We ran r2SCAN meta-GGA on the Hf-Pd-Cu compound HfPdCu in P4/nmm and found that its CIELAB lightness L* is 72, its a* coordinate in CIELAB color space is 2, its CIELAB yellow-blue coordinate b* is -3 and its chroma C* is 4.

We ran r2SCAN+rVV10 on C15H9NO4 in P-1 and found that its ΔEf is -0.10 eV per atom.